| crystal | system | method | result |
|---|---|---|---|
| A15 Ta3Sn | - | PBEsol + spin-orbit coupling | critical temperature T_c (Coulomb pseudopotential μ* = 0.10) 23 K; critical temperature T_c (Coulomb pseudopotential μ* = 0.16) 18 K |
| orthorhombic calcium manganate | absolute temperature 300 K | r2SCAN+U | frequency at which the normalised accumulated lattice thermal conductivity for 100 nm crystallites reaches 50% 122 cm⁻¹; frequency at which the normalised accumulated lattice thermal conductivity for 100 nm crystallites reaches 90% 330 cm⁻¹ |